Computed values

crystal & space group & method & magnetic moment [μB per atom] \\
\hline
RbVMoO$_{6}$ & Pnma & r²SCAN & 0.00 \\
diplatinum silicide & Fm-3m & r²SCAN+rVV10 & 0.00 \\